Calculated properties

cubic FeIn<sub>4</sub> [Im-3m] was studied in DFT-PBEsol, where its computed band-gap energy equals 0.00 eV.
Within DFT (LDA), tetragonal MgSc<sub>2</sub>Ir [P4/mmm] (+1% biaxial strain in the (110) plane) is found to have a computed band-gap energy of 0.00 eV.
trigonal ZrSi<sub>3</sub>S<sub>8</sub> [P-3m1] was studied in HISS, where its computed band-gap energy equals 1.53 eV.
tetragonal Au<sub>6</sub>InAl [P4/mmm] (on the lattice of Pt6InAl) was studied in DFT-PBEsol, where its computed band-gap energy equals 0.00 eV.
Within DFT-HSE06, monoclinic Al<sub>2</sub>Sn<sub>2</sub>O<sub>7</sub> [C2/c] (on the lattice of Al2Ge2O7) is found to have a computed band-gap energy of 3.90 eV.
Within B3PW91, TlFeCl6 [R-3] is found to have a computed band-gap energy of 2.13 eV.
TiAgGa [P63/mmc] (+1.5% biaxial strain in the (0001) plane) was studied in DFT-HSE06, where its computed band-gap energy equals 0.00 eV.
tetragonal MgTiPt<sub>6</sub> [P4/mmm] was studied in rMS-RPBEl, where its computed band-gap energy equals 0.00 eV.